Calculated properties

compound & case & theory & mean Bader charge of Zr [e] \\
\hline
orthorhombic (oIII, Pca2_1) ZrO$_{2}$ with 3.12% of its oxygen sites left vacant without charge compensation & (111) film under +2% biaxial epitaxial strain, Zr$_{32}$O$_{62}$ cell & r²SCAN+rVV10 & 2.62 \\